Calculated properties

formula	symmetry	method	remark	mixing enthalpy with respect to Pmc21 TaVO5 and Pmc21 NbVO5 [meV/atom]
monoclinic ordered Ta0.5Nb0.5VO5	Pm	GGA-PBEsol	doubtful: it includes the strain energy of another functional's geometry	0.047